Computed values

| compound | symmetry | theory | result |
|---|---|---|---|
| CoNa4O4 | P-1 | r²SCAN+U | bulk over shear modulus 2.08; longitudinal sound speed 5.68 km/s; transverse sound speed 3.08 km/s; mean sound speed 3.43 km/s; Debye temperature 430 K; minimum lattice thermal conductivity 1.2 W/(m K) |
| B6Fe21V2 | Fm-3m | r²SCAN | theoretical band gap 0.00 eV |
| Au3Pd2Ti | P21/m | r²SCAN | states at the Fermi level per eV per atom of its element (Ti 3d) 1.29; states at the Fermi level per eV per atom of its element (Pd 4d) 0.21; states at the Fermi level per eV per atom of its element (Au 5d) 0.090 |
| Mo3Al2C | P4132 | r²SCAN | plasma frequency 2.16 eV; rms Fermi velocity 2.07 ×10⁵ m/s; resistivity times mean free path 23.9 ×10⁻¹⁶ Ω m² |